Calculated properties

V3Al in Pm-3n, cubic (no spin) was studied in DFT-PBE, where its D(E) averaged from about 0.2 eV below to about 0.2 eV above EF equals 1.953 states/eV per atom and its energy relative to the solution obtained from ferromagnetic initial spins equals 1.95 meV per V atom.
Within DFT-PBE, WSiC2 in P6_3mc, hexagonal (+1.5% biaxial strain in the (0001) plane) is found to have a D(E) averaged from about 0.2 eV below to about 0.2 eV above EF of 0.476 states/eV per atom, an energy difference ΔE with respect to the unstrained lattice of 7.135 meV per atom and an average in-plane stress (tensile positive) of 6.400 GPa.
Within DFT-PBEsol, ZrNbO4 in P-4m2, tetragonal is found to have a D(E) averaged from about 0.2 eV below to about 0.2 eV above EF of 0.628 states/eV per atom.
Lu4IrAuAg2 in R-3m, rhombohedral was studied in PBE+SOC, where its D(E) averaged from about 0.2 eV below to about 0.2 eV above EF equals 0.557 states/eV per atom.
NaYBi6 in P4/mmm, tetragonal was studied in DFT (LDA), where its D(E) averaged from about 0.2 eV below to about 0.2 eV above EF equals 0.468 states/eV per atom.
Rb2CuInF6 in Fm-3m, cubic was studied in DFT-PBEsol, where its D(E) averaged from about 0.2 eV below to about 0.2 eV above EF equals 0.443 states/eV per atom.
Mg6PdSb in Amm2, orthorhombic was studied in DFT-PBEsol, where its D(E) averaged from about 0.2 eV below to about 0.2 eV above EF equals 0.417 states/eV per atom.
hcp magnesium in P6_3/mmc, hexagonal was studied in PBE+D3, where its D(E) averaged from about 0.2 eV below to about 0.2 eV above EF equals 0.369 states/eV per atom.
Within DFT-PBE, Rh3Pb2Se2 in R-3m is found to have a D(E) averaged from about 0.2 eV below to about 0.2 eV above EF of 0.483 states/eV per atom.
NaLiNb2Se6 in R32, rhombohedral was studied in revPBE, where its D(E) averaged from about 0.2 eV below to about 0.2 eV above EF equals 0.210 states/eV per atom.
Within LDA (VWN), an isolated sheet of CaSnSe2Te (on the lattice of PbSnSe2Te) is found to have a D(E) averaged from about 0.2 eV below to about 0.2 eV above EF of 0.797 states/eV per atom.
Within DFT-PBEsol, Sn2SbI in P-6m2, hexagonal is found to have a D(E) averaged from about 0.2 eV below to about 0.2 eV above EF of 0.175 states/eV per atom, a mean magnitude of the group velocity on the Fermi surface of 6.443 10⁵ m/s, a Poisson's ratio (Voigt–Reuss–Hill average) of 0.299, a longitudinal wave velocity of the polycrystalline aggregate of 3.024 km/s, an isotropic aggregate VS of 1.618 km/s and a Debye temperature derived from elastic moduli of 168.2 K.